{"formula": "CsLiP2O6", "sg": "#43", "xc": "DFT-r2SCAN", "mean Bader basin volume (Cs) [Å³]": 36.5, "mean Bader basin volume (Li) [Å³]": 3.1, "mean Bader basin volume (P) [Å³]": 2.9, "mean Bader basin volume (O) [Å³]": 17.7}
{"formula": "Ti6Sn2C", "sg": "#225", "xc": "DFT-r2SCAN", "mean Bader basin volume (Ti) [Å³]": 12.5, "mean Bader basin volume (Sn) [Å³]": 28.7, "mean Bader basin volume (C) [Å³]": 14.0}